Within r2SCAN with a full core hole, an O atom (of a hydroxyl; neighbours In at 2.18 Å (which has 5 O), In at 2.30 Å (6 O), In at 2.63 Å (6 O); H at 0.978 Å; 0.98 Å from the defect) at interstitial H (charge +1; as a hydroxyl; nearest metals Zn at 2.7 Å, In at 2.7 Å, In at 2.9 Å, Zn at 3.0 Å and In at 3.2 Å) in amorphous In-Zn oxide (In:Zn = 2:1) (1 eV broadening, energy scale calibrated to ZnO's measured peak) (remark: not checked against measurements; a learned potential made the glass) is found to have a σ_peak (O K-edge absorption, 1st of 2 peaks) of 1.25 Mb and an absolute height of the 2nd of 2 peaks in the oxygen K-edge absorption spectrum of 1.01 Mb.

The complex formed by P-site N and the P vacancy in InP (charge +1, atom: In with 1 N at 2.18 Å and 2 P at 2.53 to 2.54 Å, 2.2 Å from the defect) was studied in DFT (r2SCAN), where its ground-state Bader charge of In equals 0.92 e and its change in In Bader charge relative to the perfect crystal equals 0.10 e.

Y-doped monoclinic HfO2 (P21/c) with Y on 12.5% of cation sites and charge-compensating vacancies on 3.12% of O sites (-2% biaxial strain relative to the polar phase's (001) plane, lowest-energy orientation for this phase, one Hf28Y4O62 SQS cell) was studied in DFT (PBEsol) (remark: not checked against measurements), where its ⟨ε^S⟩, static relative permittivity equals 17.2, its static ε^S33 in the film frame, long axis along the normal and twofold axis in the plane equals 15.5, its tr(ε∞)/3 equals 4.85, its lowest principal static dielectric constant at constant strain equals 15.2, its intermediate principal low-frequency dielectric constant at constant strain, ionic plus electronic equals 17.8 and its greatest principal value of the static relative permittivity tensor at zero strain change equals 18.8.

Within harmonic transition-state theory on r2SCAN+rVV10//rev-vdW-DF2, the reaction Rh(cyclo[CH2CH2CHCHCH2CHCHCH])(Cp)* → Rh(Cp)* + cyclo[CH2CH2CHCHCH2CHCHCH]* on Rh(211) (remark: the same calculation in rev-vdW-DF2 missed its lab check on barriers; an adsorbate's ring lies on the surface, and has nearly left its metal; the slab's lower magnetic state isn't used) is found to have a lg(k_fwd/s⁻¹) at 200 °C of 11.2, a lg(k_fwd/s⁻¹) at 300 °C of 11.6, a lg(k_fwd/s⁻¹) at 400 °C of 11.9 and a log10 of the site-normalized backward rate constant in s⁻¹ at unit coverages, 300 °C of 4.5.

Within RPBE//rev-vdW-DF2, the reaction Si2Cl6* → SiCl2SiCl3* + Cl* on Si-terminated IrSi(011) (axes b < a < c) precovered with 10.2 P per nm² (1.57 nm² cell) (remark: the saddle has no imaginary mode on a rigid slab; DFT didn't follow the whole path; the reactant is unbound in this method, so this means little) is found to have an activation barrier relative to the adsorbed reactant of 1.02 eV.

Within hybrid DFT (HSE06), the complex formed by a substitutional N atom and a substitutional N atom in cubic diamond (C) (charge +1, spin 1/2, about D3d symmetry, nucleus: C with 4 C at 1.53 to 1.55 Å, 2.51 Å from the atom with the most spin, mean of 12 alike) is found to have an isotropic ¹³C hyperfine coupling constant of 4.25 MHz, a dipolar part of the ¹³C hyperfine interaction, (A∥ − A_iso)/2 of 0.88 MHz, a site spin magnetisation (Voronoi-cell integration) of 0.003 electrons, a l = 0 projected spin population in the atom's PAW sphere of 0.001 electrons and an integrated p spin density inside the atomic PAW sphere of 0.002 electrons.

three-coordinated Ge defect (2 × Ge, 1 × O neighbors) near the interface of Ge(001) with HfO2 (0.4 Å into the Ge from interface 2, the lower (001) face of Ge against HfO2, total charge 0, reaction: Ge-H → bare Ge + H on a nearby anion) was studied in HISS (remark: one path at one site in one model; not checked against measurements), where its ETS − EIS equals 0.32 eV, its barrier height for the reverse reaction equals 1.14 eV and its EFS − EIS equals -0.81 eV.

Within r2SCAN+rVV10//rev-vdW-DF2, SiH3SiHSiH3* on Si-terminated Mo3Si(110) precovered by PF3* at 3.7 nm⁻² (lateral cell area: 1.35 nm²) (remark: the same calculation in rev-vdW-DF2 missed its lab check on clean surfaces; the layer rearranges into a higher form than its reference, and a lower one may exist) is found to have a formation energy referenced to gas-phase SiH4 and H2 of -1.23 eV.

Within HSE06 on r2SCAN geometries, an In atom (bonded to 5 O; 3.64 Å from the defect) at an O vacancy holding two H (charge 0; as two H on metals; the missing O was bonded to 4 Zn; nearest metals Zn at 1.7 Å, Zn at 2.0 Å, Zn at 2.5 Å, Zn at 3.1 Å and Zn at 3.4 Å) in amorphous oxide of In and Zn in the atomic ratio 1:3 (remark: such values missed their lab check, which had only other elements; a learned potential made the glass; includes a lasting rearrangement of the glass) is found to have a QCC C_Q for In-115 of -121 MHz.

Within PBEsol + non-self-consistent spin-orbit coupling on rescaled r2SCAN geometries, an isolated 0.46 nm thick (010) slab of RhSi (Pnma, No. 62) (at 300 K, for charge transport in the [001] direction in a slab of 3 atomic planes) (remark: not checked against measurements; functionals differ widely on its moments; run without spin, though it may be magnetic) is found to have a ballistic electrical conductance per unit width with a rigid -0.2 eV shift of the Fermi level of 2.86 G₀/nm, a ballistic electrical conductance per unit width with a rigid -0.1 eV shift of the Fermi level of 2.61 G₀/nm, a ballistic electrical conductance per unit width with a rigid +0.1 eV shift of the Fermi level of 3.07 G₀/nm and a ballistic electrical conductance per unit width with a rigid +0.2 eV shift of the Fermi level of 2.91 G₀/nm.

the loss of one H atom from adsorbed NH3 to the Mo(321) surface, leaving NH2* and H*, at a (CH3)3CN precoverage of 3.0 per nm² (lateral cell area: 1.67 nm²) was studied in RPBE//rev-vdW-DF2 (remark: the layer has a lower arrangement that the search missed; counts from the reactant's rearranged layer; the top may be too high, as its layer is in a higher form than the reactant's; the search may have missed a lower arrangement of the layer; the clean surface's cell may differ in width), where its ΔETS relative to the clean surface (gas-phase reference for both) equals 0.92 eV.

Within PBEsol ΔSCF on r2SCAN+rVV10 geometries, a C atom (in C2H5S; bonded to 2 H, C and S) of reacted EtSH (split into C2H5S (on Al) and H (on O)) on clean amorphous Al2O3 surface (surface coverage 0.90 nm⁻²) (remark: its lab check passed, but had no case like this; one small patch, and a learned potential made the glass; other products may be lower) is found to have a C 1s binding energy (referenced to the vacuum level of the adsorbate-free surface, calibrated to one measured line) of 290.34 eV.